DFT results

Q: What does HSE06 ΔSCF give for an O atom (bonded to 3 Al at 1.80 to 1.94 Å; 2.4 Å from the defect's centre; 2.7 Å into the amorphous Al2O3 from the interface) at an O vacancy (charge 0; 3.1 Å into the amorphous Al2O3 from the interface) in a stack of amorphous Al$_{2}$O$_{3}$ with an amorphous ZrO$_{2}$ overlayer (remark: atoms' shifts narrowly missed their lab check; one small model of the interface; includes a wider rearrangement of the stack; includes this model's interface dipole)?
A: The O 1s binding energy shift relative to the average inside the defect-free amorphous ZrO$_{2}$ is 0.48 eV.

Q: What does r2SCAN+rVV10 give for polar orthorhombic (Pca21) HfO2 with Ca on 3.12% of the cation sites and compensating vacancies on 1.56% of the O sites (clamped to the polar phase's (111) plane at +1% biaxial strain, in its own lowest orientation, one quasi-random Hf31CaO63 cell) (remark: not checked against measurements)?
A: The energy above the polar Pca2_1 film is 0.0 meV per formula unit.

Q: What does scalar-relativistic r2SCAN give for an isolated pair of neutral He and Lu atoms (lowest electronic state found, spin-unrestricted) (remark: spin-contaminated, so the true ground state's may differ)?
A: The difference between the numbers of majority- and minority-spin electrons at 0.1 Å is 3, the difference between the numbers of majority- and minority-spin electrons at 0.125 Å is 3, the difference between the numbers of majority- and minority-spin electrons at 0.15 Å is 3 and the difference between the numbers of majority- and minority-spin electrons at 0.2 Å is 3.

Q: What does r2SCAN give for interstitial H in amorphous In-Zn oxide (In:Zn = 1:1) (mean over O sites bonded to 3 In) (remark: a learned potential made the glass; not checked against measurements)?
A: The relative site energy versus the average O site (q = +1) is -0.17 eV.

Q: What does rev-vdW-DF2 give for CHC adlayer on the Al/Rh-terminated RhAl(110) surface (A = 1.01 nm²)?
A: The work function at a coverage of 4.9 per nm² is 4.28 eV, the mean net charge per adsorbate from Bader analysis, coverage 4.9 per nm² is -1.10 e, the work function at a coverage of 5.9 per nm² is 4.16 eV, the mean net charge per adsorbate from Bader analysis, coverage 5.9 per nm² is -1.12 e, the work function at a coverage of 7.9 per nm² is 3.78 eV and the mean net charge per adsorbate from Bader analysis, coverage 7.9 per nm² is -0.77 e.

Q: What does optB88-vdW//rev-vdW-DF2 give for the elementary step CH$_{2}$NH$_{2}$* → CH$_{2}$NH* + H* on the Si-terminated (011) surface of PtSi (axes b < a < c) (remark: not checked against measurements)?
A: The ΔE$_{r}$ (each adsorbed species calculated separately) is -0.48 eV.

Q: What does LDA give for vacancy-compensated Sr-doped Pca2₁ Hf$_{0.75}$Zr$_{0.25}$O$_{2}$, Sr on 6.25% of cation sites and vacancies on 3.12% of O sites (unstressed, disorder represented by a single Hf$_{23}$Zr$_{7}$Sr$_{2}$O$_{62}$ quasirandom cell) (remark: not checked against measurements)?
A: The unit-cell parameter a is 5.213 angstrom, the b-axis lattice constant is 4.990 angstrom and the c-axis lattice constant is 5.054 angstrom.

Q: What does HSE06 give for interstitial O in non-crystalline In-Zn oxide of metal ratio In:Zn = 5:1 (at a site where it rests at charge 0 as a peroxide ion, with O bonded to In at 2.19 Å, In at 2.20 Å, In at 2.64 Å, and O bonded to In at 2.13 Å, In at 2.29 Å, Fermi level at the conduction band minimum, against ½O2) (remark: a learned potential made the glass; not checked against measurements, and a related check on crystals missed; a single hole may be bound too weakly; one site in one model)?
A: The defect formation energy, q = -1 is 0.82 eV.